First-principles data

Calculations on Pt7CoGe4 [#6] with DFT (r2SCAN) (remark: doubtful: the cell and its end members may not have kept one structure) yield an energy of mixing from Co2Ge and Pt2Ge in the Pnma structure of 52.84 meV/atom.